Computed values

- SbNbCl8 [C2/m]: DFT (LDA) density of states within about 0.2 eV of the Fermi level 0.217 states/eV per atom
- Al2B2N3Sb [P3m1], at 10 GPa: DFT (PBEsol) volume 10.5 Å³ per atom